Task: estimate the ωB97M-V//ωB97X-D3(BJ) result for gaseous Cr(CO)4(NMe3)⁺ (quartet, cation of: tetracarbonyl(trimethylamine)chromium) (remark: a ground state's spin is unsure).
Answer: electronic energy of the doublet relative to the quartet 0.09 eV